Computed values

* Ba3GeSn2O9 [P-3m1]: SevenNet-0 (machine-learned potential) bulk modulus K 135 GPa
* Cs2KOI [P4/mmm]: DFT-LDA bulk modulus K 25 GPa